First-principles data

PBEsol ΔSCF on r2SCAN+rVV10 geometries run on pristine Co(0001), surface Co atom (bonded to H and 9 Co, and to Si of the adsorbate; 0.1 Å above the adsorbate-free surface's top heavy atom; one of 4 alike) beside reacted Si2H6 (split into H4Si2 (on Co) and 2 × H (on Co)), adsorption density 1.19 nm⁻² (remark: its lab check passed, but had no case like this; other products may be lower; about the mean of a spin-split line) finished: Co 2p3/2 core-level shift with respect to the substrate line = -0.05 eV